DFT results

r2SCAN meta-GGA predicts that Th2Hf2Cu2O [I4/mmm] (remark: the crystal is unstable) has an energy released on reaction with solid magnesium of 2.50 eV per Mg atom.
r2SCAN meta-GGA gives lithium-intercalated graphite (LiC6) an energy released on reaction with solid magnesium of 0.00 eV per Mg atom and a first-stage gravimetric Mg uptake capacity of 0.0 %.
r2SCAN+rVV10 predicts that Y2HTe [P6_3mc, #186] (remark: the crystal is unstable) has an energy released on reaction with solid magnesium of 0.28 eV per Mg atom.
r2SCAN meta-GGA gives Sc3ZnO [Pm-3m] an energy released on reaction with solid magnesium of 0.00 eV per Mg atom and a first-stage gravimetric Mg uptake capacity of 0.0 %.
r2SCAN meta-GGA gives BaC6 (barium carbide) [P6_3/mmc, #194] an energy released on reaction with solid magnesium of 0.00 eV per Mg atom and a first-stage gravimetric Mg uptake capacity of 0.0 %.
r2SCAN meta-GGA predicts that Hf6RuSb2 (hafnium ruthenium antimonide) [P-62m, #189] (remark: the crystal is unstable) has an energy released on reaction with solid magnesium of 0.43 eV per Mg atom.
r2SCAN meta-GGA predicts that MgZr3O (magnesium zirconium oxide) [Pm-3m, #221] (remark: the crystal is unstable) has an energy released on reaction with solid magnesium of 0.19 eV per Mg atom.
r2SCAN meta-GGA gives Hf6PtAlSb (hafnium platinum aluminum antimonide) [P-6, #174] an energy released on reaction with solid magnesium of 0.00 eV per Mg atom and a first-stage gravimetric Mg uptake capacity of 2.9 %.
r2SCAN meta-GGA predicts that eta-carbide-type Ti4Co2O (remark: the crystal is unstable) has an energy released on reaction with solid magnesium of 0.74 eV per Mg atom.
vdW-DF-cx gives MgTi2N2 (magnesium titanium nitride) [P-3m1, #164] an energy released on reaction with solid magnesium of 0.00 eV per Mg atom.
r2SCAN meta-GGA gives NdPtAl3 [I4mm] an energy released on reaction with solid magnesium of 0.07 eV per Mg atom and a first-stage gravimetric Mg uptake capacity of 11.6 %.
r2SCAN meta-GGA gives YIr2Si2 (yttrium iridium silicide) [P4/nmm, #129] (remark: the crystal is unstable) an energy released on reaction with solid magnesium of 0.13 eV per Mg atom.
r2SCAN meta-GGA predicts that Hf2TaN [R-3m] has an energy released on reaction with solid magnesium of 0.00 eV per Mg atom and a first-stage gravimetric Mg uptake capacity of 0.0 %.
r2SCAN meta-GGA gives D023 HfAl3 an energy released on reaction with solid magnesium of 0.00 eV per Mg atom and a first-stage gravimetric Mg uptake capacity of 0.0 %.
r2SCAN meta-GGA predicts that Zr3NbO (zirconium niobium oxide) [Pm-3m, #221] (remark: the crystal is unstable) has an energy released on reaction with solid magnesium of 0.12 eV per Mg atom.
r2SCAN meta-GGA predicts that KY2NiC5 (potassium yttrium nickel carbide) [Pmn2_1, #31] (remark: the crystal is unstable) has an energy released on reaction with solid magnesium of 0.14 eV per Mg atom.
r2SCAN meta-GGA gives D022 TiAl3 an energy released on reaction with solid magnesium of 0.00 eV per Mg atom and a first-stage gravimetric Mg uptake capacity of 0.0 %.
vdW-DF-cx gives Sc2Mg2N (scandium magnesium nitride) [R-3m, #166] (remark: the crystal is unstable) an energy released on reaction with solid magnesium of 0.05 eV per Mg atom.
r2SCAN meta-GGA predicts that Y2B2O [R-3m, #166] has an energy released on reaction with solid magnesium of 0.21 eV per Mg atom and a first-stage gravimetric Mg uptake capacity of 3.8 %.
r2SCAN meta-GGA gives CsY4Ni3C9 (cesium yttrium nickel carbide) [Pmn2_1, #31] (remark: the crystal is unstable) an energy released on reaction with solid magnesium of 0.03 eV per Mg atom.
r2SCAN meta-GGA gives Sc4Cu2O (scandium copper oxide) [I4/mmm, #139] (remark: the crystal is unstable) an energy released on reaction with solid magnesium of 2.00 eV per Mg atom.
DFT-LDA predicts that PaNi2OsBe2 intermetallic [Cmmm, #65] (species: Mg, start: crystal) has an energy released on reaction with solid magnesium of 0.00 eV per Mg atom and a first-stage gravimetric Mg uptake capacity of 0.0 %.